DFT results

Lu2Fe3Ru in P63/mmc
functional: DFT-PBEsol
E_form: -0.22 eV atom⁻¹

Ga2SbAs3 in #156
functional: r²SCAN+rVV10
net magnetization: 0.00 Bohr magnetons per atom